DFT results

| compound | space group | case | functional | result |
|---|---|---|---|---|
| trigonal KTlSnF6 | P-31c | recoil-free γ-ray resonance absorption by tin-119 | DFT-r2SCAN | chemical isomer shift of tin relative to SnO2 or CaSnO3 -0.24 mm/s; quadrupolar splitting for Sn -0.23 mm/s; Vzz at the Sn nucleus 2.74 ×10²¹ V/m²; asymmetry parameter of the electric field gradient at Sn 0.00 |
| monoclinic TlSnBr5 | C2/c | recoil-free γ-ray resonance absorption by tin-119 | r²SCAN+rVV10 | chemical isomer shift of tin relative to SnO2 or CaSnO3 1.15 mm/s; quadrupolar splitting for Sn -1.29 mm/s; Vzz at the Sn nucleus 15.3 ×10²¹ V/m²; asymmetry parameter of the electric field gradient at Sn 0.36 |
| tetragonal BiSnMoO6 | P42nm | recoil-free γ-ray resonance absorption by tin-119 | DFT-r2SCAN | chemical isomer shift of tin relative to SnO2 or CaSnO3 0.24 mm/s; quadrupolar splitting for Sn 0.68 mm/s; Vzz at the Sn nucleus -7.53 ×10²¹ V/m²; asymmetry parameter of the electric field gradient at Sn 0.76 |
| Cu2TiSn | P4/mmm | 119Sn Mössbauer spectrum | DFT-r2SCAN | chemical isomer shift of tin relative to SnO2 or CaSnO3 1.67 mm/s; quadrupolar splitting for Sn -1.48 mm/s; Vzz at the Sn nucleus 17.9 ×10²¹ V/m²; asymmetry parameter of the electric field gradient at Sn 0.00 |
| tetragonal MnAu6Sn | P4/mmm | recoil-free γ-ray resonance absorption by tin-119 | DFT-r2SCAN | chemical isomer shift of tin relative to SnO2 or CaSnO3 2.21 mm/s |
| rhombohedral LiSnS2 | R-3m | recoil-free γ-ray resonance absorption by tin-119 | DFT-r2SCAN | chemical isomer shift of tin relative to SnO2 or CaSnO3 2.77 mm/s; quadrupolar splitting for Sn -0.06 mm/s; Vzz at the Sn nucleus 0.76 ×10²¹ V/m²; asymmetry parameter of the electric field gradient at Sn 0.00 |
| monoclinic NiSnSbO6 | C2/c | recoil-free γ-ray resonance absorption by tin-119 | DFT-r2SCAN | chemical isomer shift of tin relative to SnO2 or CaSnO3 0.20 mm/s; quadrupolar splitting for Sn -0.77 mm/s; Vzz at the Sn nucleus 8.50 ×10²¹ V/m²; asymmetry parameter of the electric field gradient at Sn 0.77 |
| tetragonal Hf5SnSb2 | I4/mcm | recoil-free γ-ray resonance absorption by tin-119 | DFT-r2SCAN | chemical isomer shift of tin relative to SnO2 or CaSnO3 1.58 mm/s; quadrupolar splitting for Sn -1.05 mm/s; Vzz at the Sn nucleus 12.7 ×10²¹ V/m²; asymmetry parameter of the electric field gradient at Sn 0.00 |